r²SCAN gives La2Zn3Ge4 (Cmce, orthorhombic) a maximum ρλ over the transport axes of 42.0 ×10⁻¹⁶ Ω m². r²SCAN predicts that TlBa4Bi3O12 (C2/m, monoclinic) has a maximum ρλ over the transport axes of 150 ×10⁻¹⁶ Ω m². r²SCAN predicts that Sc8C4N (R-3m, rhombohedral) has a maximum ρλ over the transport axes of 94.0 ×10⁻¹⁶ Ω m² and a spin polarisation of the current of -47 %. r²SCAN predicts that Ag5Al3 (P1, triclinic) has a maximum ρλ over the transport axes of 14.0 ×10⁻¹⁶ Ω m².